Calculated properties

[PBEsol] Mg₂Ti₂Zr (I4/mmm): ΔH_f = 0.1 eV per atom
[SevenNet-l3i5 (machine-learned potential)] SrRuIrO6 (P312): ΔH_f = -1.4 eV per atom
[LDA] InN₂SSc₄ (P6̄m2): ΔH_f = -1.8 eV per atom
[PBEsol] Cs2HgPbSe4 (I-4): ΔH_f = -0.6 eV per atom
[PBEsol] SSb₂Se₂ (Pnnm): ΔH_f = -0.2 eV per atom
[PET-MAD-S 1.6 (machine-learned potential)] AuIn₃P₂Te₂ (P4̄m2): ΔH_f = -0.3 eV per atom
[LDA] TaNi3 (Pmmn) (remark: doubtful: it includes the strain energy of another functional's geometry): ΔH_f = -0.4 eV per atom
[LDA] Li2Ba2ZrS5 (C2/m) (remark: doubtful: it includes the strain energy of another functional's geometry): ΔH_f = -1.9 eV per atom
[PET-OMat-S (machine-learned potential)] PdTa₂ (I4/mcm): ΔH_f = -0.1 eV per atom
[LDA] InPPt₅ (P4/mmm): ΔH_f = -0.5 eV per atom
[r²SCAN+D3(BJ)] GeO₅SiZn (C2/c) (remark: doubtful: it includes the strain energy of another functional's geometry): ΔH_f = -2.2 eV per atom
[AM05+SOC] Ce2Rh (R-3m) (remark: doubtful: it includes the strain energy of another functional's geometry): ΔH_f = -0.3 eV per atom